Simulation summary

With rSCAN, we obtain for Mg3HgS3Te (space group #25) an E_f of -1.18 eV per atom. With DFT-PBEsol, we obtain for Ba2CdC3N6 (space group #12) a theoretical VBM–CBM gap of 2.62 eV.